DFT results

Compound	Space group	Case	Functional	Remark	Change in the relaxed work of separation per C atom (its segregation energy from the crystal to the new surface, negative if it embrittles) [eV]	Relative change in the relaxed work of separation (from the pure crystal's) [%]	Relaxed work of separation (both faces together) [J/m²]
cubic NTi	Fm-3m	cleavage along a (100) plane doped with C at N sites, C at 2.79 atoms per nm² = 1 per 4 primitive cells of the plane, no net charge, fracture between atomic planes spaced 2.12 Å, Ti+N-terminated on both sides	r²SCAN+rVV10 on r²SCAN geometries	not checked against measurements	0.15	1.9	3.65